crystal; case; method; remark; result
a 5-layer stack of BN in Ab Ca Bc Cb Bc stacking; sites lettered from the bottom, anions in capitals; rev-vdW-DF2; not checked against measurements; "perpendicular separation of neighbouring atomic planes across the gap between layers 1 and 2 from the bottom 3.271 Å; perpendicular separation of neighbouring atomic planes across the gap between layers 2 and 3 from the bottom 3.258 Å; perpendicular separation of neighbouring atomic planes across the gap between layers 3 and 4 from the bottom 3.271 Å; perpendicular separation of neighbouring atomic planes across the gap between layers 4 and 5 from the bottom 3.284 Å"
gas-phase dissociation Si(CH2tBu)F3⁺ (in loosely held pieces) → Si(CH2tBu)F2 + F⁺; -; ωB97M-V//ωB97X-D3(BJ); not checked against measurements; reaction energy for dissociation at 0 K 14.69 eV